cesium gallium telluride (CsGaTe2) (C2, monoclinic) was studied in TASK, where its CBM effective mass equals 1.43 m₀.

Within SevenNet-l3i5 (machine-learned potential), Ti3C2Ge (P63/mmc) (-1.6% biaxial strain in the (0001) plane) is found to have a V/N of 12.1 Å³ per atom.

Within HISS, lithium cobalt oxide (Li3CoO4) (Cmmm, orthorhombic) (remark: not the ground state) is found to have a V/N of 7.8 Å³ per atom.

Ca2Os2Ge2C (C2/m) was studied in DFT (PBEsol), where its V/N equals 17.8 Å³ per atom.